| compound | space group | theory | result |
|---|---|---|---|
| KI2O5F | Pc, #7 | r2SCAN+rVV10, for one domain at 0 K | magnitude of the longitudinal piezoelectric coefficient d_33 along c 21.1 pC/N |
| YMoSbO6 | Pca2_1, #29 | PBEsol, for one domain at 0 K | magnitude of the longitudinal piezoelectric coefficient d_33 along c 3.7 pC/N |
| Na3Li4Zn3Cl13 | P6_3, #173 | r2SCAN, for one domain at 0 K | magnitude of the longitudinal piezoelectric coefficient d_33 along c 5.9 pC/N |
| PbHfO3 | R3c | r2SCAN, for one domain at 0 K | magnitude of the longitudinal piezoelectric coefficient d_33 along c 26.2 pC/N |
| gamma-AgI | - | r2SCAN+rVV10, for one domain at 0 K | magnitude of the longitudinal piezoelectric coefficient d_33 along c 0.0 pC/N |
| Rb2GaAlF6 | Fm-3m, #225 | a symmetry test for piezoelectricity | magnitude of the longitudinal piezoelectric coefficient d_33 along c 0.0 pC/N; maximum electromechanical coupling coefficient k_t² 0.0 %; highest longitudinal piezoelectric charge constant 0.0 pC/N; largest e_33 over all crystal orientations 0.00 C/m2; largest transverse piezoelectric stress coefficient e31,f of a film clamped in plane 0.00 C/m2; piezoelectric voltage coefficient g_33 along the direction of its maximum 0 mV m/N |
| chalcopyrite NaPN2 | I-42d, #122 | r2SCAN, for one domain at 0 K | magnitude of the longitudinal piezoelectric coefficient d_33 along c 0.0 pC/N |
| MgCO3 | R32 | r2SCAN, for one domain at 0 K | magnitude of the longitudinal piezoelectric coefficient d_33 along c 0.0 pC/N |
| rock-salt MgS | Fm-3m, #225 | a symmetry test for piezoelectricity | magnitude of the longitudinal piezoelectric coefficient d_33 along c 0.0 pC/N; maximum electromechanical coupling coefficient k_t² 0.0 %; highest longitudinal piezoelectric charge constant 0.0 pC/N; largest e_33 over all crystal orientations 0.00 C/m2; largest transverse piezoelectric stress coefficient e31,f of a film clamped in plane 0.00 C/m2; piezoelectric voltage coefficient g_33 along the direction of its maximum 0 mV m/N |
| Au2O3 | Fdd2, #43 | r2SCAN, for one domain at 0 K | magnitude of the longitudinal piezoelectric coefficient d_33 along c 1.7 pC/N |
| Ca4SbAsO | I4mm, #107 | r2SCAN, for one domain at 0 K | magnitude of the longitudinal piezoelectric coefficient d_33 along c 11.3 pC/N |
| CaInF3 | R3m | r2SCAN, for one domain at 0 K | magnitude of the longitudinal piezoelectric coefficient d_33 along c 55.9 pC/N |
| SrAcAlO4 | I4mm, #107 | r2SCAN, for one domain at 0 K | magnitude of the longitudinal piezoelectric coefficient d_33 along c 24.7 pC/N |
| K6HgSe4 | P6_3mc, #186 | r2SCAN+rVV10, for one domain at 0 K | magnitude of the longitudinal piezoelectric coefficient d_33 along c 37.6 pC/N |
| BaTaNbO6 | Pc, #7 | r2SCAN, for one domain at 0 K | magnitude of the longitudinal piezoelectric coefficient d_33 along c 4.3 pC/N |
| S2I2 | C2 | r2SCAN, for one domain at 0 K | magnitude of the longitudinal piezoelectric coefficient d_33 along c 0.0 pC/N |
| Ca7Mg5Te4O24 | R3, #146 | r2SCAN, for one domain at 0 K | magnitude of the longitudinal piezoelectric coefficient d_33 along c 20.4 pC/N |
| La2NSeF | P3m1 | r2SCAN, for one domain at 0 K | magnitude of the longitudinal piezoelectric coefficient d_33 along c 3.2 pC/N |
| LiGeBr3 | R3c | r2SCAN, for one domain at 0 K | magnitude of the longitudinal piezoelectric coefficient d_33 along c 24.0 pC/N |
| orthorhombic LiInSe2 | - | r2SCAN, for one domain at 0 K | magnitude of the longitudinal piezoelectric coefficient d_33 along c 5.6 pC/N |
| Nowotny–Juza LiZnP | - | r2SCAN+rVV10, for one domain at 0 K | magnitude of the longitudinal piezoelectric coefficient d_33 along c 0.0 pC/N |
| KSr(CO3)F | P-6m2 | r2SCAN, for one domain at 0 K | magnitude of the longitudinal piezoelectric coefficient d_33 along c 0.0 pC/N |
| SrIBr | Pbcm | a symmetry test for piezoelectricity | magnitude of the longitudinal piezoelectric coefficient d_33 along c 0.0 pC/N; maximum electromechanical coupling coefficient k_t² 0.0 %; highest longitudinal piezoelectric charge constant 0.0 pC/N; largest e_33 over all crystal orientations 0.00 C/m2; largest transverse piezoelectric stress coefficient e31,f of a film clamped in plane 0.00 C/m2; piezoelectric voltage coefficient g_33 along the direction of its maximum 0 mV m/N |
| Sm3BiO7 | Amm2, #38 | r2SCAN, for one domain at 0 K | magnitude of the longitudinal piezoelectric coefficient d_33 along c 69.9 pC/N |